Simulation summary

1. loss of H⁺ and H$_{2}$O from the neutral complex [Ba(C$_{2}$H$_{6}$O$_{7}$P$_{2}$)(H$_{2}$O)$_{7}$] to form [Ba(C$_{2}$H$_{5}$O$_{7}$P$_{2}$)(H$_{2}$O)$_{6}$]⁻ in water, ligand, in any protonation state: 1-hydroxyethane-1,1-diphosphonate: PBE0-D3(BJ)/SMD//B3LYP-D4 with 12 explicit outer waters (remark: the same calculation in ωB97M-V/SMD missed its lab check; the method's mean absolute error on like measurements is 2.2 log units) pKa (25 °C) 9.7
2. elementary step Ir(CH$_{2}$CHCH$_{2}$)$_{3}$* → Ir(CH$_{2}$CHCH$_{2}$)$_{2}$* + CH$_{2}$CHCH$_{2}$* over Ir(111) in the presence of 5.6 preadsorbed NH species per nm², 1.61 nm² surface supercell: rev-vdW-DF2 (remark: this method missed its lab check on clean surfaces' barriers; the layer has a lower arrangement that the search missed; the search may have missed a lower arrangement of the layer; no saddle, and the path may rise further) barrier along the proposed path, relative to the adsorbed reactant 0.76 eV
3. monoclinic HfO$_{2}$(010) sandwiched between TiN(001) electrodes with an excess of 7.5 O atoms/nm², added O atom (bonded to 5 Ti at 2.09 to 2.23 Å; 2.4 Å into the electrode from the electrode's outer plane) at interstitial O (2.4 Å into the electrode from the electrode's outer plane) in a stack: PBEsol ΔSCF on r²SCAN geometries (remark: atoms' shifts narrowly missed their lab check; one small model of the interface; includes a wider rearrangement of the stack) O 1s BE (vs. E$_{F}$, calibrated to one measured line) 530.93 eV
4. alpha-Al2O3 [R-3c], Ca on Al's site next to Cl on O's site, charge +1, spin 1/2, about C1 symmetry, nucleus: Al with 6 O at 1.78 to 2.22 Å, 2.22 Å from the atom with the most spin: hybrid DFT (HSE06) (remark: the isotropic part lacks core polarization) ²⁷Al isotropic hyperfine coupling constant -22.2 MHz, ²⁷Al anisotropic hyperfine constant b (A∥ = a + 2b) 0.45 MHz
5. amorphous oxide of Ga and Zn in the atomic ratio 2:1, Ga atom (bonded to 4 O; 3.03 Å from the defect) at interstitial H (charge -1; as a hydroxyl; nearest metals Ga at 2.4 Å, Zn at 2.4 Å, Zn at 2.5 Å, Ga at 3.0 Å and Ga at 3.4 Å): LAK on r²SCAN geometries (remark: such values missed their lab check; a learned potential made the glass; metals trap two of the electrons; includes a lasting rearrangement of the glass) C_Q (e²qQ/h) of ⁷¹Ga -10.0 MHz
6. I-covered Si(100) at 8.5 I atoms/nm², starting from the clean p(2×2) buckled-dimer surface, reaction I(g) → I(surface), surface unit cell of 1.18 nm²: rev-vdW-DF2//r²SCAN+rVV10 (remark: r2SCAN+rVV10 missed its lab check on metals; a rebuilt layer, which a real surface needn't reach) average reaction energy from zero to this coverage -2.45 eV
7. substitutional Au on the Ti site in amorphous Ti$_{47}$N$_{33}$O$_{20}$, unweighted average over sites: PBEsol on r²SCAN geometries (remark: not checked against measurements; a learned potential made the glass; some hops don't start from their lowest state; only 2 sites gave a value; sites were chosen for an easy hop of the host's atom) ΔE‡ for the hop into a neighboring Ti vacancy 1.05 eV
8. amorphous In-Ga-Zn oxide (In:Ga:Zn = 1:4:1), defect-free, quenched sample 7: HSE06 ΔSCF on r²SCAN geometries (remark: such values missed their lab check; a learned potential made the glass) shift of the mean ΔBE (O 1s − In 3d) from its value in crystalline In$_{2}$O$_{3}$ 0.27 eV, change in mean [BE(O 1s) − BE(Ga 2p)] vs. crystalline β-Ga$_{2}$O$_{3}$ -0.19 eV, shift of the mean ΔBE (O 1s − Zn 2p) from its value in crystalline ZnO 0.01 eV
9. a shorted capacitor of tetragonal (P4mm) PbTiO3 (001) between RuO2-ended SrRuO3(001) electrodes, 17 cation planes thick, ending in PbO, cubic perovskite SrRuO3 strained to fit the film, abrupt single-domain model, with La in place of all the outermost cations at its top interface, polarized away from the top interface: PBEsol on r²SCAN+rVV10 geometries (remark: not checked against measurements; sensitive to spin; carriers spilled into the film in r2SCAN+rVV10, so barriers and fields reflect a pinned band edge, not the interface) electric field across the film thickness (negative when opposing the polarisation) -2.0 MV/cm
10. amorphous oxide of In and Zn in the atomic ratio 1:2, Zn atom (bonded to 3 O and 1 H; to 4 O without the defect; 1.86 Å from the defect) at an O vacancy holding one H (charge +1; as H on metal; the missing O was bonded to 4 Zn; nearest metals Zn at 1.9 Å, Zn at 1.9 Å, Zn at 2.0 Å, Zn at 2.5 Å and Zn at 3.5 Å): DFT (r2SCAN) (remark: not checked against measurements; a learned potential made the glass; without the cell's charged background, about 0.2 eV higher per unit of positive charge; with the core hole its sign may differ) Zn 1s BE shift (initial state only) vs. mean Zn BE of the defect-free film 1.02 eV, initial-state contribution to the Zn 1s binding energy shift, referenced to the same atom with no defect present 0.95 eV
11. amorphous oxide of In and Ga in the atomic ratio 3:1, O atom (bonded to 2 In and 1 Ga at 1.87 to 2.16 Å), quenched, defect-free, sample ID 8: LAK on r²SCAN geometries (remark: such values missed their lab check; a learned potential made the glass) ¹⁷O quadrupole coupling constant (C_Q) 3.93 MHz
12. amorphous Ga2O3, Ga atom (bonded to 4 O; 2.62 Å from the defect) at an O vacancy holding one H (charge +1; as H on metal; the missing O was bonded to 3 Ga; nearest metals Ga at 1.9 Å, Ga at 2.2 Å, Ga at 2.6 Å, Ga at 2.7 Å and Ga at 2.9 Å): LAK on r²SCAN geometries (remark: such values missed their lab check; a learned potential made the glass) C_Q (e²qQ/h) of ⁷¹Ga 28.0 MHz
13. Ga adatom on Cu(110): r²SCAN+rVV10 energy change upon incorporation by exchange with a surface atom 0.075 eV
14. a-Al$_{2}$O$_{3}$-coated a-InGaZnO$_{4}$, O atom (bonded to 1 Al at 1.81 Å and 2 Ga at 1.88 to 1.94 Å; 4.5 Å from the defect's centre; 0.1 Å into the amorphous Al2O3 from the interface) at an O vacancy (charge +2; 0.2 Å into the amorphous InGaZnO4 from the interface) in a stack: PBEsol ΔSCF on HSE06 geometries (remark: atoms' shifts narrowly missed their lab check; one small model of the interface; includes a wider rearrangement of the stack; not converged with the cell's size) O 1s chemical shift relative to the same atom in the absence of the defect 0.67 eV, O 1s chemical shift due to initial-state effects, relative to the same atom in the defect-free system 0.62 eV
15. alpha-cristobalite SiO$_{2}$ (101) surface carrying 4.9 × 10¹⁴ single silanols/cm², band of the antisymmetric Si-O stretch of O bonded to two Si (one mode per cell) at the reacting site after the step O-H* + SiMe2(NMe2)2 → O-SiMe(NMe2)2* + CH4, 1.6 nm² supercell: rev-vdW-DF2 (remark: such values missed their lab check in r2SCAN+rVV10; the product may have lower forms) harmonic normal-mode frequency 1086 1/cm
16. Al(CH$_{3}$)$_{3}$ adsorbed on the Mo(110) surface with 2.3 preadsorbed acetylacetonate ligands per nm², 1.75 nm² cell, acac: acetylacetonate: r²SCAN+rVV10//rev-vdW-DF2 (remark: the same calculation in rev-vdW-DF2 missed its lab check on clean surfaces; an adsorbed state may be short-lived; the layer has a lower arrangement that the search missed; the clean surface's cell may differ in width) weakening of adsorption relative to the clean surface (positive if weaker) 0.63 eV